DFT results

According to DFT (r2SCAN), CoNiAl₄ (P4/mmm, No. 123) has a density ρ of 4.203 g/cc, a nearest-neighbor distance averaged over all atoms of 2.429 angstrom, an average bond length from Co to its 8 closest atoms of 2.426 angstrom and an average bond length from Ni to its 8 closest atoms of 2.448 angstrom.